With MACE-MPA-0 (machine-learned potential), we obtain for FeCr2CSn [P4/mmm] a lowest optical phonon at the zone centre (negative if imaginary) of 45.23 cm⁻¹.
Calculations on CdZn2SSe2 [P3m1] (at 1.5 GPa) with PBEsol yield a lowest optical phonon at the zone centre (negative if imaginary) of 39.36 cm⁻¹.
With PBE, we obtain for HfSiO4 [Cmmm] a lowest optical phonon at the zone centre (negative if imaginary) of 152.1 cm⁻¹ and a mean electronic relative permittivity of 4.292. When HfSiO4 (phase not stated) is measured, the electronic permittivity is 3.8.
Calculations on TiTa [Cmmm] (-1.6% uniaxial strain along [100]) with PBEsol yield a lowest optical phonon at the zone centre (negative if imaginary) of 27.41 cm⁻¹.
Calculations on L10 PtFe (+1% equibiaxial strain in (001)) with PBEsol yield a lowest optical phonon at the zone centre (negative if imaginary) of 167.3 cm⁻¹.
Calculations on Ti2SrCaO6 [Amm2] with SevenNet-l3i5 (machine-learned potential) yield a lowest optical phonon at the zone centre (negative if imaginary) of -27.18 cm⁻¹.
Calculations on K3SbTe4 [I-43m] with PBE+D4 yield a lowest optical phonon at the zone centre (negative if imaginary) of 28.68 cm⁻¹.
With PET-OMat-S (machine-learned potential), we obtain for NbTa5C2N4 [Cm] a lowest optical phonon at the zone centre (negative if imaginary) of 147.3 cm⁻¹.
With PBEsol, we obtain for rock salt LaSb (+1% equibiaxial strain in (001)) a lowest optical phonon at the zone centre (negative if imaginary) of 122.7 cm⁻¹.
With PBEsol, we obtain for NiRu [P4/mmm] (shear strain of +4.5% between the [001] and [100] directions) a lowest optical phonon at the zone centre (negative if imaginary) of 166.7 cm⁻¹.
With PET-OMat-S (machine-learned potential), we obtain for Cr2P [I4_1/amd] a lowest optical phonon at the zone centre (negative if imaginary) of -213.7 cm⁻¹.
With LDA, we obtain for a sheet of SnS (-1.5% biaxial strain in its plane) a lowest optical phonon at the zone centre (negative if imaginary) of 38.44 cm⁻¹.
With PBE, we obtain for HfSiS [P4/nmm] a lowest optical phonon at the zone centre (negative if imaginary) of 94.91 cm⁻¹.
With PBE, we obtain for hexagonal Na3Sb a lowest optical phonon at the zone centre (negative if imaginary) of 50.90 cm⁻¹.
Calculations on Sn5MgO6 [Cm] with MACE-MPA-0+D3(BJ) (machine-learned potential) yield a lowest optical phonon at the zone centre (negative if imaginary) of 44.86 cm⁻¹.
With PET-OMat-S (machine-learned potential), we obtain for a two-dimensional structure of H2CdO2 (in-plane εxx = εyy = -1%) a lowest optical phonon at the zone centre (negative if imaginary) of 208.2 cm⁻¹.